{"formula": "orthorhombic Al₃GaAs₂N₂", "sg": "Fmm2, no. 42", "xc": "PET-OMat-S (machine-learned potential)", "enthalpy of mixing ΔH_mix from the P-4m2 end members Ga₂AsN and Al₂AsN [meV per atom]": -5.557}